| Crystal | Symmetry | System | observed | Theory | Result |
|---|---|---|---|---|---|
| NaTlRe2O8 | I-4 | - | - | HSE06 | calculated direct gap E_g^dir 4.20 eV |
| Ca2SbCl | I4_1/amd | - | - | diffusion Monte Carlo on cohesion (with LDA's fixed nodes) | E_coh (DMC) 3.59 eV per atom |
| TaW2Re | Pnma | - | - | PBE | volume 16.3 Å³/atom |
| Hg7O6Cl2 | C2 | - | - | r2SCAN+D4 | enthalpy of formation -0.49 eV per atom |
| RbLiFe2O4 | P-62c | - | - | r²SCAN | volumetric mass density 3.56 g/cc; energy relative to competing phases 12 meV/atom; cohesive energy (E_coh) 4.72 eV per atom |
| Sr13Ni2Zn4 | Immm | - | - | r²SCAN | volume 40.2 Å³/atom |
| TlSb2O6 | P-31m | - | - | r²SCAN | enthalpy of formation -1.38 eV per atom |
| P4S16 | P-1 | - | - | r2SCAN+D4 | volume 26.3 Å³/atom |
| I-Cu2WS4 | I-42m | - | - | r²SCAN | ion-clamped dielectric constant (r²SCAN) 6.31 |
| MnFeO3 | C2 | - | MnFeO3 (bixbyite, Ia-3): density = 4.945 g/cm³ | PBE+U | volumetric mass density 4.98 g/cc |
| RbReN2 | Cmce | - | - | r²SCAN | enthalpy of formation -0.33 eV per atom |
| CsBeVO4 | P-3m1 | temperature: 300 | - | self-consistent phonons (a learned potential corrected by PBEsol, on DFT's structure as the potential relaxed it when warm) | lowest static phonon frequency in the supercell at 300 K from SCPH with a PBEsol-corrected machine-learning potential 8 cm⁻¹; static frequency ω of the lowest-lying unit-cell-doubling phonon at T = 300 K by SCPH on a PBEsol-corrected potential 8 cm⁻¹; static frequency of the lowest zone-center optical phonon at 300 K (SCPH, PBEsol-corrected potential) 42 cm⁻¹; static frequency of the lowest zone-centre optic mode, provided it is polar, at 300 K from SCPH using a potential corrected to PBEsol 42 cm⁻¹; degree of anharmonicity at 300 K from SCPH with a PBEsol-corrected machine-learning potential 0.23; V_atom (300 K, SCPH, PBEsol-corrected machine-learned force field) 15.72 Å³/atom |